Computed values

Ga₈Te₄SeS₃ (P3m1); r²SCAN+D3(BJ) (remark: doubtful: it includes the strain energy of another functional's geometry); energy of mixing from Ga2TeSe and Ga2TeS in the P-6m2 structure 1.326 meV/atom